{"formula": "Pt2Cu2Au3 intermetallic", "sg": "P-1", "xc": "DFT (r2SCAN)", "volume [Å³/atom]": 15.3}
{"formula": "InTiSe2", "sg": "P-6m2", "xc": "DFT (r2SCAN)", "volume [Å³/atom]": 24.0}
{"formula": "Pd4Pt3In", "sg": "C2/m", "xc": "DFT (r2SCAN)", "volume [Å³/atom]": 15.6}
{"formula": "Fr2Hf(BO3)2", "sg": "R-3m", "xc": "DFT (r2SCAN)", "volume [Å³/atom]": 18.3}
{"formula": "Pd3Cu7 intermetallic", "sg": "C2/m", "xc": "DFT (r2SCAN)", "volume [Å³/atom]": 12.6}
{"formula": "Pd3Ag2Sn intermetallic", "sg": "Cmmm", "xc": "DFT (r2SCAN)", "volume [Å³/atom]": 16.5}
{"formula": "potassium sodium palladium fluoride K2NaPdF6", "sg": "I4/mmm", "xc": "DFT (r2SCAN)", "volume [Å³/atom]": 14.9}
{"formula": "K2MnSe3", "sg": "C2/c", "xc": "r2SCAN+rVV10", "volume [Å³/atom]": 28.2}
{"formula": "sodium plutonium fluoride NaPu2F8", "sg": "P-1", "xc": "DFT (r2SCAN)", "volume [Å³/atom]": 13.8}
{"formula": "NiAuSn2 intermetallic", "sg": "Pmmn", "xc": "DFT (r2SCAN)", "volume [Å³/atom]": 20.0}
{"formula": "ordered TaW0.2Mo0.8", "sg": "P4/mmm", "xc": "DFT (r2SCAN)", "volume [Å³/atom]": 16.7}
{"formula": "Au2Zn2Sn intermetallic", "sg": "P4/mbm", "xc": "DFT (r2SCAN)", "volume [Å³/atom]": 18.1}
{"formula": "Cs2HfCl2F4", "sg": "C2/m", "xc": "r2SCAN+rVV10", "volume [Å³/atom]": 23.7}
{"formula": "CoRh2Pt intermetallic", "sg": "I-4m2", "xc": "DFT (r2SCAN)", "volume [Å³/atom]": 13.6}
{"formula": "KPdCmO3", "sg": "C2/m", "xc": "DFT (r2SCAN)", "volume [Å³/atom]": 15.4}
{"formula": "CuBrCl", "sg": "Cmc21", "xc": "r2SCAN+rVV10", "volume [Å³/atom]": 23.2}